Computed values

formula, symmetry, system, theory, result
NbMo5, P-3m1, -, AM05, electronic density of states near the Fermi level (within about 0.2 eV) 0.522 states/eV per atom
orthorhombic Ni3Sr2O5, #65, -, r2SCAN, electronic density of states near the Fermi level (within about 0.2 eV) 0.353 states/eV per atom; spin polarization ratio near the Fermi energy -22.18 %; maximum spin magnetic moment on a single atom 0.708 Bohr magnetons
tetragonal RhTi, #123, "[100], [001] shear strain component = +4.5%", HSE12s, electronic density of states near the Fermi level (within about 0.2 eV) 0.771 states/eV per atom; ⟨vF⟩ 5.745 10⁵ m/s
SnGe5Pb2, Pmm2, -, HSE06, electronic density of states near the Fermi level (within about 0.2 eV) 0.089 states/eV per atom
TiMo6Cr, Cmmm, -, HISS, electronic density of states near the Fermi level (within about 0.2 eV) 0.364 states/eV per atom
NiAs-type NbS, P63/mmc, -, r2SCAN+rVV10, electronic density of states near the Fermi level (within about 0.2 eV) 0.656 states/eV per atom; ⟨vF⟩ 5.570 10⁵ m/s
orthorhombic Hf3SiO, #63, under 4.5 GPa pressure, r2SCAN, electronic density of states near the Fermi level (within about 0.2 eV) 0.261 states/eV per atom
cubic SnSc3, #221, -, r2SCAN, electronic density of states near the Fermi level (within about 0.2 eV) 2.036 states/eV per atom; ⟨vF⟩ 1.929 10⁵ m/s; G_VRH 29.78 GPa; Hill-averaged Young's modulus 77.85 GPa; single-crystal elastic constant C11 91.92 GPa; single-crystal elastic constant C12 55.00 GPa